| Crystal | Space group | Theory | Remark | Energy of mixing from Ag3SbS2Se2 and Ag3SbS2Te2 in the C2 structure [meV/atom] |
|---|---|---|---|---|
| Ag₃SbS₂TeSe | #1 | r²SCAN+D4 | doubtful: it includes the strain energy of another functional's geometry | 1.963 |